formula, symmetry, functional, result
BaSr2BiN, P4/mmm, r²SCAN+rVV10, average Bader volume of Ba 27.8 Å³; average Bader volume of Sr 21.2 Å³; average Bader volume of Bi 58.9 Å³; average Bader volume of N 21.0 Å³
Co2 K2 O6 Pd1, C2/m, r²SCAN+U, average Bader volume of K 17.2 Å³; average Bader volume of Co 7.5 Å³; average Bader volume of Pd 11.1 Å³; average Bader volume of O 12.2 Å³